Within EV93, ZrTi₅O₃ [P31m, #157] is found to have a density of states within about 0.4 eV of the Fermi energy of 0.400 states/eV per atom.